B2GP-PLYP-D3(BJ)//ωB97X-D3(BJ) predicts that the gas-phase ion-pair formation e⁻ + BH2(OMe) → BH(OMe)⁺ + H⁻ + e⁻ (remark: not checked against measurements) has a thermochemical threshold at 0 K of 10.12 eV. rev-vdW-DF2 predicts that Ti(CH3)Cp2 adsorbed on Si-terminated C54-TiSi2(111) (remark: this method missed its lab check; some starts fell apart, so it may be short-lived) has a formation energy relative to Ti(s), CH4(g) and H2(g) of 9.66 eV.